First-principles data

Task: estimate the r2SCAN result for interstitial F in amorphous InGaZnO4 of low density (5.53 g/cm³) (charge -1, as a fluoride ion, with F bonded to Ga at 2.01 Å, In at 2.26 Å) (remark: a learned potential made the glass).
Answer: ω_max of the defect (harmonic, host fixed) 357 cm^-1 and Bader effective charge of that F -0.81 e